PBE run on InAlSb2 (R3m), (11-20) facet, 9.1 Å film finished: EA = 3.89 eV
MACE-MPA-0 (machine-learned potential) run on HfTiSi2 (P2_1/m) finished: atomic volume = 16.0 Å³/atom
PBE run on Ti2CN (R-3m) (remark: doubtful: it includes the strain energy of another functional's geometry) finished: ΔE_f = -1.33 eV/atom
optB88-vdW run on GaAl4As5 (Cm), (010) facet, 4.0 Å film finished: EA = 3.81 eV
PBE run on Ta2Rh2TeS7, sheet finished: mixing energy relative to isostructural TaRhTe4 and TaRhS4 sheets = -36.46 meV per atom
PBE run on SrCu4As2 (R-3m), (10-10) surface, 3.6 Å film finished: DOS near E_F (about ±0.2 eV) = 0.341 states/eV per atom
HSE06 run on Li4NF (I41/a), neutral N vacancy, 24-atom cell (remark: doubtful: the moment doesn't fit the electron count, so bands are partly filled on this k-mesh) finished: theoretical maximum gap around the Fermi energy = 1.038 eV, theoretical HOMO-LUMO energy gap ΔE_HL = 0.000 eV, total spin moment m_s of the cell = 0.749 Bohr magnetons, max. atomic spin moment m_s = 0.023 Bohr magnetons
PBE run on In4Ga3As7 (P1), neutral Ga-on-As antisite defect (next to 1 Ga and 3 In), 28-atom cell finished: theoretical HOMO-LUMO energy gap ΔE_HL = 0.000 eV
PBEsol run on LaCuAl3 (I4mm), (100) facet, 8.5 Å film finished: surface energy σ = 1.45 J/m^2
r2SCAN run on CsCl-type ZrOs finished: DOS near E_F (about ±0.2 eV) = 0.171 states/eV per atom, average Fermi velocity = 9.708 10⁵ m/s
revPBE run on InGaAlAs3 (Cm), (010) facet, 8.2 Å film finished: EA = 3.73 eV
PBE+D3(BJ) run on ZrSnS4 (C2/m) finished: atomic volume = 22.3 Å³/atom